Computed values

1. Ir(111), with a quarter layer of O in fcc hollows (2×2), surface Ir atom (bonded to O and 9 Ir, and to Co of the adsorbate; 1.1 Å below the adsorbate-free surface's top heavy atom) beside intact adsorbed Co(CO)3(NO), coverage 0.98 per nm²: r2SCAN+rVV10 (remark: partly dissociated, with a bond stretched by over 18%; at best metastable, as a reacted form is lower) internuclear distance of the iridium-oxygen bond 2.05 Å, shortest Ir–Ir bond length 2.61 Å, upper end of the Ir–Ir bond-length range 2.84 Å, bond length between surface Ir and adsorbate Co 2.59 Å